Calculated properties

| Formula | Symmetry | Case | Functional | Remark | Result |
|---|---|---|---|---|---|
| Ca6Sc2N2Bi3Sb | C2, monoclinic | - | DFT-PBEsol | - | density of states within about 0.4 eV of the Fermi level 0.088 states/eV per atom; energy of mixing from Ca3ScNSb2 and Ca3ScNBi2 in the Immm structure 0.843 meV/atom |
| InGa3Sb4 | Pm | neutral Ga vacancy (site 2 of 3), 32-atom cell, from the pure elements | r2SCAN+D3(BJ)-ATM | doubtful: it includes the strain energy of another functional's geometry | formation energy 2.54 eV |
| Zr4NbPd3 | - | film, in (110) orientation,, ~7 Å thick | DFT-HSE06 | - | density of states within about 0.2 eV of the Fermi level 0.938 states/eV per atom |
| NbIr7 | Fm-3m, cubic | - | DFT-PBEsol | - | density of states within about 0.4 eV of the Fermi level 0.742 states/eV per atom |
| PtAg2(100) surface | P2/m, monoclinic | d_slab = 13.8 Å | DFT-r2SCAN | - | density of states within about 0.2 eV of the Fermi level 0.394 states/eV per atom |
| hexagonal YGaO3 | P6_3cm, hexagonal | substitutional P on the O site (PO) (site 3 of 4), 1/18 substitution | DFT (LDA) | - | net spin moment of the cell 1.003 μB; largest spin moment on one atom 0.237 μB |
| Hf3Ir2CuAl3 | P31m, trigonal | substitutional Pt on the Ir site (PtIr), 1/6 substitution | BEEF-vdW | - | density of states within about 0.4 eV of the Fermi level 0.364 states/eV per atom |
| Y4N3(100) surface | I4/mmm, tetragonal | d_slab = 7.3 Å | DFT-PBEsol | - | work function 2.37 eV |